Calculated properties

HfN2O3Ti2 in Cmcm | r²SCAN | calculated density 5.90 g/cm3 | cohesive energy Ec 6.95 eV per atom